* Mg1 Nb6 O16 [P1], wavelength: 589: HSE06 with independent particles α at 589 nm based on the HSE06 electronic structure 0 per μm, independent-particle optical dielectric constant from the HSE06 band structure 4.84, constringence from HSE06 hybrid-functional bands 24.0
* AlAsO4 [Cmmm], wavelength: 589: HSE06 with independent particles α at 589 nm based on the HSE06 electronic structure 0 per μm, independent-particle optical dielectric constant from the HSE06 band structure 3.42, constringence from HSE06 hybrid-functional bands 54.1
* spinel Mg₂GeO₄, wavelength: 589: HSE06 with independent particles α at 589 nm based on the HSE06 electronic structure 0 per μm, independent-particle optical dielectric constant from the HSE06 band structure 2.97, constringence from HSE06 hybrid-functional bands 56.7